Compound	Space group	System	Theory	Remark	Volume per atom [A^3/atom]
Al4PAs2Sb	R3m	+1% uniaxial deformation along [0001]	GFN1-xTB (tight binding)	-	22.4
TiCu2Pt2	I4/mmm	-	r2SCAN+rVV10	-	14.0
CaRuPdIn	F-43m	-	HSE	-	18.1
KClF6	R-3	-	rMS-RPBEl	doubtful	18.1
ordered In0.5Al0.5P	P3m1	-2.25% uniaxial deformation along [0001]	r²SCAN	-	22.7
Zr3ZnC	Pm-3m	-	r2SCAN+rVV10	-	18.2
MnPd2PtO6	Cmmm	-	OFR2	-	11.1
HfZrZnN	C2/m	-	GGA-PBEsol	-	15.3